At the DFT-PBEsol level, a (101̄0) slab of Ti₄In₃ (P6₃/m) (film thickness 13.8 Å) shows a surface energy per unit area of 1.9 J m⁻².
At the SCAN level, Cs₂Rb₂RhO₄ (Cm) (remark: doubtful: it includes the strain energy of another functional's geometry) shows an enthalpy of mixing ΔH_mix from the C2/m end members Cs₄RhO₄ and Rb₄RhO₄ of 8.475 meV per atom.
At the DFT-r2SCAN level, a neutral In-on-Te antisite defect (next to 1 Ga and 5 In) in In₅Ga₃Te₈ (I4/mmm) (supercell size: 32 atoms) shows a density of states N(E) averaged over approximately EF ± 0.4 eV of 0.383 states/eV per atom.
At the HSEsol level, Ru₂AgCu₃ (Pm) shows a density of states N(E) averaged over approximately EF ± 0.4 eV of 0.617 states/eV per atom.
According to DFT-r2SCAN, a Sn atom occupying a Sc lattice site (site 1 of 2) in ScGaO₃ (R3) (1 out of 8) has a calculated largest energy gap near the Fermi level of 2.816 eV and a calculated electronic gap between occupied and empty levels of 0.516 eV.
At the TPSSh level, InGa₇Sb₈ (Fmm2) shows a calculated largest energy gap near the Fermi level of 0.516 eV and a calculated electronic gap between occupied and empty levels of 0.516 eV.
At the DFT-HSE06 level, a (110) slab of Rb₄KF₅ (I4/m) (film thickness 12.4 Å) shows a calculated bandgap energy of 6.3 eV.
According to TM, LaAu₄ (I4/mmm) has a density of states N(E) averaged over approximately EF ± 0.2 eV of 0.361 states/eV per atom.
According to MACE-MPA-0 (machine-learned potential), a (010) slab of FePtCu (Imm2) (film thickness 9.1 Å) has a surface energy per unit area of 1.8 J m⁻².
At the DFT-PBEsol level, a Se atom occupying a Sb lattice site (next to 3 Al and 1 Ga) in Ga₆AlAs₅Sb₂ (P1) (1 out of 6) (remark: doubtful) shows an energy of substitution of -0.8 eV.
At the DFT-r2SCAN level, a (110) slab of V₄MoPt₅ (P4/mmm) (film thickness 7.6 Å) shows an electron work function of 4.8 eV.
At the r2SCAN+D3(BJ) level, Mg₆ZnHgSe₆Te₂ (Cm) (remark: doubtful: it includes the strain energy of another functional's geometry) shows an enthalpy of mixing ΔH_mix from the Pm end members Mg₃ZnSe₃Te and Mg₃HgSe₃Te of 0.603 meV per atom.
At the DFT (LDA) level, a neutral K-site vacancy in CsKNaP (P3̄m1) (supercell size: 32 atoms) shows a total magnetization of the cell of 0.937 μ_B and a largest atomic spin magnetic moment of 0.080 μ_B.
At the DFT-r2SCAN level, a (112̄0) slab of RbNiInCl₆ (P312) (film thickness 12.7 Å) shows a surface energy per unit area of 0.2 J m⁻².
At the DFT-r2SCAN level, a (110) slab of B2 VRu (film thickness 8.4 Å) shows an electron work function of 4.7 eV.
At the rVV10 level, InBiS (C2/m) (remark: doubtful: the gap is so narrow that the bands may be inverted) shows an electron effective mass m* of 0.08 m0.
At the DFT (LDA) level, Rh substituting for Ge in kesterite Cu2ZnGeS4 (I-4) (1 in 4) (remark: doubtful: it includes the strain energy of another functional's geometry) shows an energy of substitution of 1.3 eV.
According to vdW-DF3-opt1, the (10-10) surface of TiRhGe (P63/mmc) (11.2 Å film) has a calculated bandgap energy of 0.0 eV.
According to MACE-MPA-0 (machine-learned potential), a (100) slab of AgZn₂BO₄ (I4̄2m) (film thickness 7.1 Å) has a surface energy per unit area of 1.2 J m⁻².
According to DFT-r2SCAN, a (110) slab of Sc₅Co₄Pd (P4/mmm) (film thickness 6.5 Å) has a mean nearest-neighbor separation of 2.628 Å, a distance between the top and bottom atomic planes of the slab of 4.606 Å and a closest atom–atom distance of 2.509 Å.
At the rVV10 level, a neutral Pt-on-S antisite in PtSTe (C2/m) (36-atom cell) shows a density of states N(E) averaged over approximately EF ± 0.4 eV of 0.282 states/eV per atom.
At the MACE-MPA-0 (machine-learned potential) level, the (100) surface of TiPd3 (I4/mmm) (3.9 Å film) shows a surface energy per unit area of 1.5 J m⁻².
According to DFT-HSE06, a neutral P vacancy in TaNi4P2 (P42/mnm) (28-atom cell, from the pure elements) (remark: doubtful: it includes the strain energy of another functional's geometry) has an E_f of 4.0 eV.
At the DFT-r2SCAN level, a Fe atom occupying an Al lattice site in YIrAl₄Si₂ (P4/mmm) (1 out of 16) shows a density of states N(E) averaged over approximately EF ± 0.4 eV of 0.263 states/eV per atom, a spin polarization P close to the Fermi level of -1.41 %, a total magnetization of the cell of 2.386 μ_B and a largest atomic spin magnetic moment of 2.648 μ_B.
According to HSEsol, a slab cut parallel to the (110) plane of MgNbCo₂ (thickness ~11 Å, Ag replacing the outermost Mg atoms) has a density of states N(E) averaged over approximately EF ± 0.2 eV of 0.498 states/eV per atom.
At the DFT-HSE06 level, a (101̄1) slab of AlB2-type YB₂ (film thickness 15.9 Å) (remark: doubtful: it includes the strain energy of another functional's geometry) shows a surface energy per unit area of 1.9 J m⁻².
At the HSE12s level, a (101) film of Zr2Ge (about 10 Å thick) (remark: doubtful: this k-mesh is coarse for a metal) shows an electron work function of 3.4 eV.
According to r2SCAN+D4, Ga₂AlNAs₂ (Cm) has a density of states N(E) averaged over approximately EF ± 0.4 eV of 0.026 states/eV per atom.
At the DFT-r2SCAN level, Ti3V2Mo (Cmmm) (remark: not the ground state; doubtful) shows a volume of 15 Å³ per atom.
At the DFT-r2SCAN level, the (100) surface of SrPt2ZnGe (I-4m2) (8.7 Å film) shows an electron work function of 3.8 eV.
According to DFT-HSE06, a (110) slab of Fe₂Pd₃Au (P4/mmm) (film thickness 5.8 Å) (remark: doubtful: it includes the strain energy of another functional's geometry) has a surface energy per unit area of 1.4 J m⁻².
According to r2SCAN+rVV10, the (11-20) surface of HfV3In2C2 (P3m1) (7.6 Å film) has an electron work function of 3.7 eV.